DFT results

Within r²SCAN+rVV10, monoclinic C₁₀H₁₁N₃O₃ [Cc, No. 9] is found to have an energy above the convex hull of 288 meV/atom, a cohesive energy (E_coh) of 4.84 eV/atom and a density ρ of 1.54 g/cm^3.

tetragonal K₅BiCl₈ [I4̄, No. 82] was studied in r²SCAN+rVV10, where its energy above the convex hull equals 30 meV/atom, its cohesive energy (E_coh) equals 3.26 eV/atom, its density ρ equals 3.06 g/cm^3 and its E_form (SOC) equals -1.967 eV/atom.

Within r²SCAN+rVV10, monoclinic Rb₂ThBr₄Cl₂ [C2/m, No. 12] is found to have an energy above the convex hull of 34 meV/atom, a cohesive energy (E_coh) of 4.01 eV/atom, a density ρ of 4.18 g/cm^3 and an E_form (SOC) of -2.171 eV/atom.

monoclinic Tl₅ScSe₄ [C2/m, No. 12] was studied in r²SCAN+rVV10, where its energy above the convex hull equals 31 meV/atom, its cohesive energy (E_coh) equals 3.49 eV/atom, its density ρ equals 7.85 g/cm^3 and its E_form (SOC) equals -0.754 eV/atom.